{"compound": "monoclinic NiP₂", "space_group": "C2/c", "method": "DD-r2SCANH", "calculated electronic band gap [eV]": 0.77, "observed": "optical gap = 0.73 eV (300 K, direct)"}